| formula | space group | system | experimental value | functional | formation energy per atom [eV/atom] |
|---|---|---|---|---|---|
| tetragonal Be6MgC2N2 | I4/mmm, tetragonal | - | - | r2SCAN meta-GGA | -0.5 |
| triclinic SbICl2 | P-1, triclinic | - | - | r²SCAN+rVV10 | -0.8 |
| triclinic RuSr2IO6 | P-1, triclinic | - | - | r2SCAN meta-GGA | -1.8 |
| monoclinic AlNiSb | P2_1/m, monoclinic | - | - | r²SCAN+rVV10 | -0.4 |
| AuTaWTe5 | P2/m | - | - | r²SCAN+rVV10 | -0.2 |
| tetragonal FeMn3Ge3 | P4/nmm, tetragonal | - | - | r2SCAN meta-GGA | 0.0 |
| hexagonal Zr7B3 | P-6m2, hexagonal | - | - | r2SCAN meta-GGA | -0.5 |
| monoclinic SnPdNi2O5 | Pm, monoclinic | - | - | r²SCAN+U+rVV10 | -1.3 |
| ErY3Cu4Ge4 | P63mc | - | - | r²SCAN+rVV10 | -0.8 |
| cubic MnCo4Se8 | F-43m, cubic | - | - | r2SCAN meta-GGA | -0.4 |
| Tb9Er9CrFe2Te6 | P-62m | - | - | r2SCAN meta-GGA | -0.7 |
| cubic Ga2RhFe | Fm-3m, cubic | - | - | DFT (PBEsol) | -0.4 |
| hexagonal Co3Tc | P6_3/mmc, hexagonal | - | - | r2SCAN meta-GGA | 0.1 |
| monoclinic CoAg2Ge2Te5 | Cm, monoclinic | - | - | r²SCAN+rVV10 | -0.1 |
| monoclinic Mn2LiO3 | C2/m, monoclinic | - | - | r²SCAN+U | -2.1 |
| tetragonal Ni2Ba3O5 | P4/nmm, tetragonal | - | - | r²SCAN+U | -2.2 |
| rhombohedral CdMgTeSe | R3m, rhombohedral | - | - | r²SCAN+rVV10 | -0.9 |
| monoclinic Cu4O6SeF2 | C2, monoclinic | - | - | r²SCAN+U | -0.9 |
| monoclinic CoNiYO4 | P2_1/m, monoclinic | - | - | r²SCAN+U | -2.1 |
| monoclinic PtGeF8 | Pc, monoclinic | spin-unpolarized | - | r²SCAN+rVV10 | -2.0 |
| monoclinic Sc2CaSrO5 | C2/m, monoclinic | - | - | r2SCAN meta-GGA | -3.5 |
| TiGeMoS4 | P1 | - | - | r²SCAN+rVV10 | -1.0 |
| monoclinic In2SbSe5 | C2/m, monoclinic | - | - | r2SCAN meta-GGA | -0.5 |
| orthorhombic GeS2 | Ibam, orthorhombic | - | GeS2 (phase not stated): formation enthalpy -125.4 kJ/mol (298 K) | r2SCAN meta-GGA | -0.4 |